Task: estimate the DFT-HSE06 result for Li on Ga's site next to Zr on Ga's site in beta-Ga2O3 (space group C2/m) (charge +1, spin 1, on the Ga site with 4 O at a mean 1.84 Å and the Ga site with 6 O at a mean 2.00 Å, about C1 symmetry, nucleus: Ga with 6 O at 1.92 to 2.09 Å, 2.02 Å from the atom with the most spin) (remark: the isotropic part lacks core polarization).
Answer: A_iso(⁶⁹Ga) -32.0 MHz and ⁶⁹Ga anisotropic hyperfine parameter b (A∥ = a + 2b) -0.30 MHz

Q: What does PBEsol on HSE06 geometries give for a pair made of a Ca-for-Ga substitution and a S-for-N substitution in gallium nitride (GaN) (charge +1, spin 1/2, about Cs symmetry, nucleus: Ga with 4 N at 1.90 to 2.02 Å, 2.02 Å from the atom with the most spin) (remark: the isotropic part lacks core polarization)?
A: The A_iso(⁶⁹Ga) is -43.0 MHz and the ⁶⁹Ga anisotropic hyperfine parameter b (A∥ = a + 2b) is -1.97 MHz.